DFT results

Q: What does r2SCAN give for La2CuAu4Al3 (P-4m2)?
A: The imaginary part of the dielectric constant due to interband transitions at 0.5 eV is 97, the imaginary part of the dielectric constant due to interband transitions at 0.75 eV is 46, the imaginary part of the dielectric constant due to interband transitions at 1 eV is 33, the imaginary part of the dielectric constant due to interband transitions at 1.25 eV is 28, the imaginary part of the dielectric constant due to interband transitions at 1.5 eV is 21 and the imaginary part of the dielectric constant due to interband transitions at 2 eV is 15.

Task: estimate the r2SCAN+rVV10 result for FrGdCdSe3 (Cmcm, orthorhombic).
Answer: electric field gradient (EFG) Vzz at francium nuclei 13.5 ×10²¹ V/m², electric field gradient asymmetry η at the francium nucleus 0.08, electric field gradient (EFG) Vzz at gadolinium nuclei 7.15 ×10²¹ V/m², electric field gradient asymmetry η at the gadolinium nucleus 0.50, Gd quadrupolar coupling magnitude 220 MHz and highest zero-field quadrupole resonance frequency of the Gd nuclei 114 MHz